Simulation summary

Crystal  Symmetry  Case  Functional  Atomic volume [Å^3/atom]
Mn3FeNi2Ge2  Fmmm  -  MACE-MPA-0 (machine-learned potential)  12.4
Au4AgSn3  Pmm2, No. 25  -2% uniaxial deformation along [001]  r2SCAN  22.1
Ca2MgPAs  Cmc21  -  PBEsol  23.9
Ge3Si2C  P3m1, No. 156  (10-10) biaxial strain, ε = -0.5%  GFN1-xTB (tight binding)  19.9